Within band alignment (HSE06, as a correction to r2SCAN), the (0001) facet of LaHfSbO6 (P312, no. 149) (remark: about 2.1 eV more on a face of like energy) is found to have a barrier for holes from cubic SiC by HSE06 of -0.41 eV.